Calculated properties

[r2SCAN+rVV10] silicon (111) surface, initially bare with a (2×2) adatom and rest-atom structure, with 1.3 × 10¹⁴ F atoms/cm² adsorbed, 1.53 nm² cell (remark: from a provisional projection): initial-state average ICOHP of the back bonds to Si left unbroken, for surface Si that gains 1 added F neighbours = -4.62 eV, mean ICOHP of the intact Si–Si back bonds after modification, for surface Si bonded to 1 added F = -4.65 eV